First-principles data

When a neutral Ga atom on Si's site in Br-passivated Si(001)-(2×1) (2.36 nm² cell) is calculated with rev-vdW-DF2//r2SCAN+rVV10 (remark: r2SCAN+rVV10 missed its lab check), the E(layer 6) − E(layer 9) is -0.02 eV and the segregation energy from the ninth atomic layer to the top atomic layer, with that site's Br released to the gas as ½ Br2, negative if favourable is 1.02 eV.